{"formula": "hexagonal AsCa3Cu3P2", "sg": "P6_3/mmc, #194", "xc": "hybrid DFT (HSE06)", "calculated bandgap [eV]": 0.41}
{"formula": "orthorhombic AlLi3O5Si", "sg": "Pna2_1, #33", "xc": "DFT (r2SCAN)", "calculated bandgap [eV]": 5.70}
{"formula": "tetragonal Cl4Cs2I2Pd", "sg": "I4/mmm, #139", "xc": "hybrid DFT (HSE06)", "calculated bandgap [eV]": 2.09}
{"formula": "orthorhombic ordered Cs0.5Li0.5AuS", "sg": "Cmme, #67", "xc": "r2SCAN+rVV10", "calculated bandgap [eV]": 2.12}